Calculated properties

Within transition-state theory on rev-vdW-DF2//r²SCAN+rVV10 (no better than guessing on published processes), the initial uptake of (ethylcyclopentadienyl)(pyrrolyl)ruthenium after the inhibitor bis(dimethylamino)dimethylsilane (100 Pa; a layer with a one-molecule gap in each cell wherever it stays, which leaves SiOCH with none) on clean Ru(0001) vs. methylated amorphous SiO2 as a proxy for SiOCH, with Si-CH3 and OH densities of 2.8 and 1.4 nm⁻² (precursor supplied at 10 Pa) (remark: this method missed its lab check on sticking probabilities; first steps on ideal surfaces, not a film's selectivity; one patch of a glass that a learned potential made; the limits are for a further step that takes 1 s or no time; the slab may have a lower form; this approach missed its lab check on selectivity; uptake on Ru(0001) is rough) is found to have a lower limit of log10 of the uptake rate on Ru(0001) over that on SiOCH (150 °C) of 7.7 and a upper limit of log10 of the uptake rate on Ru(0001) over that on SiOCH (150 °C) of 12.8.

A Ga atom (neighbours O at 1.84, 1.85, 1.90 and 1.91 Å; nearest metal Zn at 3.07 Å; 2.88 Å from the defect) at interstitial H (charge +1; as a hydroxyl; nearest metals In at 2.4 Å, In at 2.6 Å, Ga at 2.9 Å, Ga at 3.0 Å and Zn at 3.2 Å) in low-density amorphous structure of InGaZnO4 at 5.24 grams per cubic centimetre was studied in LAK on r²SCAN geometries (remark: such values missed their lab check; a learned potential made the glass), where its quadrupole coupling C_Q of ⁷¹Ga equals 28.6 MHz and its field-gradient asymmetry η equals 0.26.

the loss of one I atom from adsorbed CH3I to the Rh(111) surface, leaving CH3* and I* was studied in harmonic transition-state theory on RPBE//rev-vdW-DF2, where its log10 of the forward rate constant in s⁻¹ (200 °C) equals 6.9, its log10 of the forward rate constant in s⁻¹ (300 °C) equals 7.9, its log10 of the forward rate constant in s⁻¹ (400 °C) equals 8.5, its log10 of the backward rate constant in s⁻¹ (300 °C, per site at unit coverages) equals -1.0 and its log10 of the reaction probability per collision from the gas (300 °C) equals -4.8.

An N atom (bonded to H, N and C; donating an H bond to O) of intact adsorbed benzotriazole on (2×2) phase of fcc-site O on Ir(111) at 1/4 ML coverage (surface coverage 0.98 nm⁻²) was studied in r²SCAN on r²SCAN+rVV10 geometries, where its Bader charge of N (ground state) equals -0.89 e, its Bader charge of N (with the core hole, counting its charge) equals -0.97 e and its adsorbate's gain of Bader electrons with the core hole (which overstates the charge transfer) equals 0.66.